formula	space group	system	method	remark	result
Ne + Tc system (two neutral atoms in free space)	-	lowest electronic state found, relative to the separate atoms	scalar-relativistic Hartree-Fock	not checked against measurements	energy relative to the separated atoms at R = 1.1 Å 49.10 eV; energy relative to the separated atoms at R = 1.2 Å 32.75 eV; energy relative to the separated atoms at R = 1.3 Å 21.99 eV; energy relative to the separated atoms at R = 1.4 Å 15.04 eV; energy relative to the separated atoms at R = 1.5 Å 10.34 eV; energy relative to the separated atoms at R = 1.6 Å 6.951 eV
Pca2_1 Hf0.5Zr0.5O2 (001) slab in vacuum (6 cation layers)	-	polar axis c, Hf and Zr in alternate planes, at -1.5% biaxial strain, with 1 × (OH⁻ added on the positive face and H⁺ added on the negative face) per 26 Å² cell	LDA on r2SCAN+rVV10 geometries	not checked against measurements; sensitive to the arrangement of H	vacuum level of the positively polarized surface relative to the negatively polarized surface -0.42 eV
amorphous SiO2 with a surface OH concentration of 4.1 per nm²	-	reaction O-H* + SiH3(NSi2H6) → O-SiH2(NSi2H6)* + H2 (first ligand exchange), 1.45 nm² cell	r2SCAN+rVV10	one patch of a glass that a learned potential made	lower bound on the size of the imaginary frequency along the reaction coordinate at the TS 806 cm^-1
clean Ru(0001) surface	-	Zr atom (bonded to 4 N, and to Ru of the surface) of intact adsorbed Zr(NMe2)4, coverage 0.99 per nm²	RPBE ΔSCF on r2SCAN+rVV10 geometries	not checked against measurements; less sure for a transition metal in a compound	core-level Zr 3d5/2 binding-energy shift (relative to Zr bonded to 4 N in gaseous Zr(NMe2)4, after adding the adsorbate-free surface's work function) -0.38 eV
AlMe2Cl adsorbed on β-Si3N4(0001) with 6.0 F and 6.0 NH per nm²	-	coverage 0.67 per nm², intact	HSE06-D3//r2SCAN+rVV10	not checked against measurements	adsorption energy relative to ½ [AlMe2Cl]2 -0.26 eV
gas-phase dissociative ionization e⁻ + SnMe3(CH2SiMe3) → SnMe2(CH2SiMe3) + CH3⁺ + 2 e⁻	-	-	PBE0-D3(BJ)//ωB97X-D3(BJ)	not checked against measurements	0 K thermochemical limit for the reaction 12.87 eV
reactant complex of the gas-phase protolysis Ir(C2H4)2Cp + HCOOH → Ir(C2H4)2(HCOO) + CpH	-	singlet	ωB97X-D3(BJ)	-	distance between the H and C atoms that become bonded in the reaction 2.73 Å; H-C Mayer bond order (bond formed by the reaction) 0.03
Sn on Ga's site with added H near the interface of amorphous HfO2 on amorphous InGa3Zn2O8	-	6.3 Å into the amorphous InGa3Zn2O8 from interface 1	DFT (r2SCAN)	one site in one model; shallow levels aren't counted	charge state stable throughout the band gap of amorphous InGa3Zn2O8 2 e
GaN(0001) with every outermost Ga singly capped (NH2:NH3 = 3:1)	-	etch step *Ga + *NH2 + HF(g) → *Ga-F + NH3(g) (HF turning NH2 into NH3), 1.05 nm² cell	ωB97M-V//r2SCAN+rVV10	not checked against measurements; a barrierless path may exist; a higher saddle may lie on the way; the polar slab has an unscreened field; the saddle covers only a later part of the step	activation energy from the initial state 1.07 eV; TS energy relative to separated reactants 0.36 eV
GaAl7N8	Cm, #8	Na_i, an ordered alloy, with the pure elements as reservoirs	r2SCAN with HSE06 band edges	a lower state may be missing; not checked against measurements	formation energy with the Fermi level at midgap 4.36 eV; stable charge state q at midgap E_F 1 e
monoclinic HfO2	P21/c, #14	Nb_Hf, charge -1, spin 1, about C1 symmetry, nucleus: Hf with 7 O at 2.06 to 2.25 Å, 3.38 Å from the atom with the most spin	DD-PBE0 on HSE06 geometries	-	local spin population from Voronoi analysis 0.013 electrons
low-density a-InGaZnO4 model with ρ = 5.24 g·cm⁻³	-	O atom (neighbours Ga at 1.87 Å (which has 3 O), In at 2.11 Å (4 O), In at 2.22 Å (4 O); 2.26 Å from the defect) at an O vacancy holding one H (charge +1; as H on metal; the missing O was bonded to 1 In, 1 Ga and 1 Zn; nearest metals Ga at 1.6 Å, Zn at 2.1 Å, In at 2.5 Å, Zn at 3.0 Å and In at 3.6 Å)	HSE06 ΔSCF on r2SCAN geometries	not checked against measurements; a learned potential made the glass; without the cell's charged background, about 0.2 eV higher per unit of positive charge	O 1s chemical shift in binding energy, referenced to the average of all O sites in the defect-free film 0.29 eV